Computed values

r2SCAN+U predicts that CaScGaO4 (P212121) (no spin) has a ΔEf of -3.09 eV/atom. r2SCAN+rVV10 gives Li2InAlTe4 (Pc) a bulk modulus K of 29 GPa.